First-principles data

HSE06 hybrid DFT run on HfZrO4 in Pc, Sr on Hf's site next to interstitial H, polar orthorhombic phase, Hf and Zr in alternate (001) planes, charge 0, spin 1/2, about C1 symmetry, nucleus: O with 1 O at 2.08 Å, 2 Zr at 2.21 to 2.31 Å and 2 Hf at 2.23 to 2.24 Å, 2.08 Å from the atom with the most spin (remark: this charge is never the stable one) finished: net p spin on the atom (in its PAW sphere) = 0.308 electrons
GGA-PBEsol run on alpha-cristobalite SiO2 (101) surface carrying 4.9 × 10¹⁴ single silanols/cm², band of the bend of CH bonded to two C and Hf (the 4th highest in wavenumber of 5 such; 2 modes per cell) at the reacting site after the step O-Hf(C5H5)(NMe2)(OH)* + H2O → O-Hf(C5H5)(OH)2* + HNMe2 (earlier: HfCp(NMe2)3 binds at O-H and loses NMe2 as HNMe2, then H2O replaces the grafted group's NMe2 with OH, releasing HNMe2), 1.6 nm² cell (remark: such values missed their lab check in r2SCAN+rVV10; the product may have lower forms) finished: harmonic wavenumber (intensity-weighted mean) = 880 cm-1
r2SCAN+rVV10 run on bare Ir(111), band of the antisymmetric C-H stretch of CH3 bonded to C (mixed with the symmetric C-H stretch of CH2 bonded to C and Ir; 2 modes per cell) at the reacting site before the step Et* + H* → C2H6 (earlier: C2H6 dissociates at a bond to H), 1.0 nm² cell (remark: such values missed their lab check in r2SCAN+rVV10) finished: harmonic wavenumber (intensity-weighted mean) = 3024 cm-1, anharmonic wavenumber (Morse estimate) = 2886 cm-1, harmonic wavenumber with D in place of H = 2234 cm-1
HSE06 hybrid DFT run on monoclinic HfO2 in P21/c, Nb on Hf's site next to interstitial H, charge -1, spin 1/2, about C1 symmetry, nucleus: H with 1 Nb at 1.76 Å and 1 Hf at 2.26 Å, part of the defect, 1.76 Å from the atom with the most spin finished: isotropic ¹H hyperfine coupling a = -43.4 MHz, axial ¹H hyperfine coupling b (A∥ = a + 2b) = 9.17 MHz, net spin on the atom (in its Voronoi cell) = -0.005 electrons, net s spin on the atom (in its PAW sphere) = -0.011 electrons
r2SCAN+rVV10 run on EtSH adsorbed on GaN(10-10), with one OH on each top Ga and one H on each top N, coverage 1.01 per nm², intact (remark: not checked against measurements) finished: adsorption energy (negative if bound) = -0.54 eV
r2SCAN meta-GGA run on amorphous InGaZnO_x (In/Ga/Zn molar ratio 1/2/1), Zn atom (bonded to 5 O; 3.38 Å from the defect) at an O vacancy (charge +2; the missing O was bonded to 1 In, 2 Ga and 1 Zn; nearest metals In at 2.2 Å, Ga at 2.3 Å, Ga at 2.3 Å, Zn at 2.4 Å and Ga at 3.2 Å) (remark: not checked against measurements; a learned potential made the glass; includes a lasting rearrangement of the glass; without the cell's charged background, about 0.2 eV higher per unit of positive charge; with the core hole its sign may differ) finished: initial-state Zn 1s binding-energy shift (relative to its element's mean in the defect-free film) = -0.23 eV, initial-state Zn 1s binding-energy shift (relative to the same atom without the defect) = 0.29 eV
PBEsol ΔSCF on r2SCAN+rVV10 geometries run on bare Co(0001), surface Co atom (bonded to 9 Co, and to C and Co of the adsorbate; level with the adsorbate-free surface's top heavy atom; one of 2 alike) beside intact adsorbed CoCp(CO)2, coverage 1.19 per nm² (remark: its lab check passed, but had no case like this; about the mean of a spin-split line) finished: core-level Co 2p3/2 binding-energy shift (relative to the substrate's own line) = -0.06 eV
HSE06 hybrid DFT run on oxygen vacancy (V_O) in the vicinity of the HfO2/GaN(0001) interface, 1.9 Å into the amorphous HfO2 from interface 2, the N face, (000-1), of GaN against HfO2, at a site bonded to 2 Hf (remark: one site in one model) finished: net spin moment (charge state +2) = 0.00 μB, shortest distance across the vacancy, Hf-Hf (charge state +2) = 3.47 Å
HSE06 hybrid DFT run on Si vacancy with added H near the interface of pseudomorphic Si0.75Ge0.25 on Si(001), 3.4 Å into the Si from interface 1 (remark: one site in one model; this method missed its lab check) finished: isotropic Si-29 hyperfine coupling of the atom with the most spin (charge state -2) = -518.0 MHz
HSE06 on r2SCAN geometries run on Mn interstitial in a-HfO2, charge +2, Fermi level at mid-gap, mean over cells' lowest sites (remark: not checked against measurements; a learned potential made the glass; the glass settled further in some cells) finished: solution energy (against a free Mn atom) = -3.92 eV
r2SCAN molecular dynamics run on dimerized Si(100) (2×1) carrying 1.7 Br atoms/nm² on former H sites of an adlayer of one H per dimer atom, recoil ejection of SiBr from the surface, kick along the outward normal to the group SiBr as a whole, which has 3 Si-Si bonds to the surface and whose Si lies 2.08 Å below the highest atom, 1.18 nm² cell at 0 K, one trajectory after a recoil of 19.06 eV, the departing fragment being the kicked atoms with any ligands that hung on them, less any that have broken away finished: force pulling the departing fragment back (at 9.02 fs) = 3.37 eV/Å, force pulling the departing fragment back (at 18.4 fs) = 4.54 eV/Å, force pulling the departing fragment back (at 28.02 fs) = 3.91 eV/Å, force pulling the departing fragment back (at 37.97 fs) = 2.72 eV/Å, force pulling the departing fragment back (at 50.03 fs) = 1.76 eV/Å, force pulling the departing fragment back (at 60.82 fs) = 1.80 eV/Å
HSE06 on r2SCAN geometries run on amorphous InGaZnO_x (In/Ga/Zn molar ratio 1/4/1), O atom (bonded to 3 Ga; 3.21 Å from the defect) at an O vacancy holding two H (charge 0; as two H on metals; the missing O was bonded to 1 In, 1 Ga and 2 Zn; nearest metals Zn at 1.9 Å, Zn at 2.0 Å, In at 2.2 Å, Ga at 2.3 Å and Ga at 3.6 Å) (remark: such values missed their lab check; a learned potential made the glass; includes a lasting rearrangement of the glass) finished: quadrupole coupling C_Q of ¹⁷O = 4.18 MHz
r2SCAN with half a core hole run on non-crystalline Ga-Zn oxide of metal composition Ga:Zn = 2:1, O atom (neighbours Ga at 1.88 Å (which has 4 O), Ga at 1.90 Å (4 O), Ga at 1.94 Å (4 O)), defect-free, quenched sample 6, 1 eV broadening, energy scale calibrated to ZnO's measured peak (remark: such values missed their lab check; a learned potential made the glass) finished: onset of the O K-edge absorption (where the cross-section reaches 0.25 Mb) = 533.34 eV, centroid of the O K-edge absorption (over 528 to 548 eV) = 538.98 eV, peak energy of the O K-edge absorption (the only peak) = 537.6 eV
transition-state theory with Eckart tunneling on PBE0-D3(BJ)//ωB97X-D3(BJ) run on the gas-phase protolysis WH2Cp2 + HN(CH3)2 → WH(N(CH3)2)Cp2 + H2 (remark: the same calculation in ωB97M-V missed its lab check on rates) finished: log10 of the rate constant in cm³ molecule⁻¹ s⁻¹ (100 °C, high-pressure limit) = -52.0, log10 of the rate constant in cm³ molecule⁻¹ s⁻¹ (200 °C, high-pressure limit) = -44.2, log10 of the rate constant in cm³ molecule⁻¹ s⁻¹ (300 °C, high-pressure limit) = -39.0, log10 of the rate constant in cm³ molecule⁻¹ s⁻¹ (400 °C, high-pressure limit) = -35.3
HSE06 on r2SCAN geometries run on amorphous InGaZnO_x (In/Ga/Zn molar ratio 3/1/1), In atom (bonded to 5 O; 3.85 Å from the defect) at an O vacancy holding one H (charge -1; as H on metal; the missing O was bonded to 2 In, 1 Ga and 1 Zn; nearest metals Zn at 2.0 Å, Ga at 2.1 Å, In at 2.3 Å, In at 2.5 Å and In at 3.2 Å) (remark: such values missed their lab check, which had only other elements; a learned potential made the glass; it may ionize in a larger cell; metals trap two of the electrons, and in HSE06 such forms are almost never as stable as charge +1) finished: quadrupole coupling C_Q of ¹¹⁵In = -328 MHz
harmonic transition-state theory on RPBE//rev-vdW-DF2 run on loss of one I atom from adsorbed CH3CH2I to the Mo(110) surface, leaving C2H5* and I*, at a chlorine precoverage of 8.9 atoms per nm², 1.12 nm² cell (remark: the barrier may be too high, as the path starts above the reactants' lowest state; the saddle is mainly another motion than the bond's breaking; the reactant is unbound in this method, so this means little) finished: log10 of the forward rate constant in s⁻¹ (200 °C) = -15.8, log10 of the forward rate constant in s⁻¹ (300 °C) = -10.9, log10 of the forward rate constant in s⁻¹ (400 °C) = -7.5
HSE06 hybrid DFT run on zinc-blende GaP in F-43m, P on Ga's site, charge +1, spin 1/2, about C3v symmetry, nucleus: Ga with 4 P at 2.35 to 2.43 Å, 4.57 Å from the atom with the most spin, mean of 6 alike (remark: the isotropic part lacks core polarization) finished: isotropic ⁶⁹Ga hyperfine coupling a = -4.40 MHz, axial ⁶⁹Ga hyperfine coupling b (A∥ = a + 2b) = -0.47 MHz
r2SCAN+rVV10 with HSE06 band edges run on gallium(III) antimonide-I, Pt substituting for Ga, in the growth that favours it most, with chemical potentials relative to the elements of -1.32 eV for Pt and -0.28 eV for Ga (remark: an unsure finite-size correction; not checked against measurements) finished: formation energy with Fermi level at valence band top (charge 0) = 2.31 eV, formation energy with Fermi level at valence band top (charge -1) = 2.54 eV, formation energy with Fermi level at valence band top (charge -2) = 3.32 eV, formation energy with Fermi level in mid gap = 2.10 eV
harmonic transition-state theory on rev-vdW-DF2 run on decomposition of surface-bound CHCHCHCHCHCH to surface-bound CHCHCHCCHCH and hydrogen adatom on Rh(100) (remark: this method missed its lab check on barriers) finished: log10 of the forward rate constant in s⁻¹ (200 °C) = 8.5, log10 of the forward rate constant in s⁻¹ (300 °C) = 9.3, log10 of the forward rate constant in s⁻¹ (400 °C) = 9.9, log10 of the backward rate constant in s⁻¹ (300 °C, per site at unit coverages) = 7.6
LAK on r2SCAN geometries run on non-crystalline In-Ga oxide of metal composition In:Ga = 1:5, O atom (bonded to 3 Ga at 1.82 to 2.02 Å), defect-free, quenched sample 4 (remark: such values missed their lab check; a learned potential made the glass) finished: quadrupole coupling C_Q of ¹⁷O = 3.98 MHz
RPBE run on regular Si-O bond near the interface of HfO2/SiO2 on Si0.75Ge0.25(001) strained to Si, 1.7 Å into the amorphous SiO2 from interface 1, the upper (001) face of Si0.75Ge0.25 against SiO2, total charge 0, reaction: among the atoms of Si-O + H2, a step that breaks Hf-H and H-H and forms O-H and Si-H (remark: one path at one site in one model; a more direct path may be much lower; not checked against measurements) finished: energy of the transition state relative to the neutral site alone and H2 in the gas = 2.89 eV
PBE0-D3(BJ)//ωB97X-D3(BJ) run on exchange reaction Si(CH2CH3)3(CH3)(g) + Zn(C2H5)2(g) → Si(CH2CH3)4(g) + Zn(C2H5)(CH3)(g) (remark: not checked against measurements) finished: activation enthalpy at 298 K (from separated reactants, singlet path) = 198.4 kJ/mol
r2SCAN+rVV10//rev-vdW-DF2 run on dissociation of adsorbed SiI4 into adsorbed SiI3 and I on Mo/Si-terminated tetragonal MoSi2(110) (remark: the same calculation in rev-vdW-DF2 missed its lab check; the barrier may be too low, as DFT didn't follow the whole path) finished: activation barrier from the adsorbed reactant = 0.31 eV, energy of the transition state relative to the gas-phase reactant = -2.77 eV
HSE06 on r2SCAN geometries run on InP (indium monophosphide) in F-43m, No. 216, Li interstitial at the In core of the perfect 60° dislocation, Burgers vector 1/2⟨110⟩, line along ⟨110⟩, glide plane (111), core structure: glide set, with a 5/7 ring and a single period, one defect per 16.7 Å of line (remark: the same calculation in r2SCAN missed its lab check in Si; only the best place tried, as it's hardly bound or is repelled; includes the potential of a charged line, which depends on the cell) finished: binding energy to the dislocation (positive if they attract, charge +1) = -0.01 eV
harmonic transition-state theory on optB88-vdW//rev-vdW-DF2 run on reaction Ti(cyclo[CCHCHCHCH])(Cp)* → Ti(Cp)* + cyclo[CCHCHCHCH]* on Si/Ti-terminated Ti5Si3(0001) (remark: the same calculation in rev-vdW-DF2 missed its lab check on barriers; the program warned about an electronic state; the path may rise further; only an estimate, as no saddle converged) finished: log10 of the backward rate constant in s⁻¹ (300 °C, per site at unit coverages) = 7.5
HSE06+D3(BJ)//r2SCAN+rVV10 run on Re_4 cluster on the clean MgO(100) surface, lowest form found, unreacted with the surface (remark: the same calculation in r2SCAN+rVV10 missed its lab check; the program warned about an electronic state) finished: binding energy per atom against isolated adatoms (positive if bound) = 2.54 eV, binding energy per atom against free atoms (positive if bound) = 3.59 eV, energy to split into adsorbed clusters of 2 and 2 atoms = 4.08 eV
HSE06 hybrid DFT run on an O vacancy with added H near the interface of amorphous HfO2 on amorphous SiO2, 2.7 Å into the amorphous HfO2 from interface 1 (remark: one site in one model; the passivant doesn't stay bonded at the defect; a nearby site is lower; a lower state of another sort isn't counted; this method missed its lab check) finished: transition level above valence band of amorphous HfO2 (+3/+1) = 2.73 eV
HSE06 hybrid DFT run on 4H-carborundum in P6_3mc, No. 186, defect pair of Cl substituting for C and N substituting for C, 4H polytype, charge -1, spin 1/2, on the hexagonal site of C and the hexagonal site of C, about C1 symmetry, nucleus: C with 4 Si at 1.83 to 1.89 Å, 1.83 Å from the atom with the most spin (remark: rough, as it's sensitive to the k-mesh) finished: isotropic ¹³C hyperfine coupling a = 28.9 MHz, axial ¹³C hyperfine coupling b (A∥ = a + 2b) = 2.08 MHz
r2SCAN meta-GGA run on In2O3 in the amorphous phase, O atom (neighbours In at 2.10 Å (which has 5 O), In at 2.10 Å (4 O), In at 2.26 Å (5 O), In at 2.34 Å (5 O); 2.89 Å from the defect) at an O vacancy holding one H (charge 0; as H on metal; the missing O was bonded to 4 In; nearest metals In at 2.4 Å, In at 2.5 Å, In at 2.5 Å, In at 2.5 Å and In at 2.6 Å) (remark: not checked against measurements; a learned potential made the glass; it may ionize in a larger cell; this form is never the stable one in HSE06) finished: isotropic ¹⁷O hyperfine coupling = -52.2 MHz, principal ¹⁷O hyperfine value (smallest in size) = -43.5 MHz, principal ¹⁷O hyperfine value (middle in size) = -43.7 MHz, principal ¹⁷O hyperfine value (largest in size) = -69.3 MHz
r2SCAN+rVV10 run on initially bare Ta(110), after adsorbing 13.0 O per nm², 0.92 nm² cell finished: mean Bader charge (added O bonded to 3 Ta) = -1.22 e, mean O-Ta bond length (added O bonded to 3 Ta) = 2.030 Å
PBE0-D3(BJ)/SMD//B3LYP-D4 run on aqueous-phase Si–N bond cleavage of Si(OSiH3)3–NHSiH3 (silicon oxynitride cluster) by F⁻ in the presence of NH4⁺, 3 further explicit waters, etchant at 1 mol/L, its parts already together, associative path (remark: this method missed its lab check; the change with temperature is unreliable; ωB97M-V's Si-N barriers are far below those from measured etch rates) finished: log10 of the Eyring rate per bond in s⁻¹ (80 °C, 1 mol/L of preassociated etchant) = 3.2
optB86b-vdW on r2SCAN geometries run on Mo3Si (trimolybdenum silicide) in Pm-3n, No. 223, Ir substituting for Si (remark: not checked against measurements) finished: solution energy (against bulk Ir and bulk Si) = 1.02 eV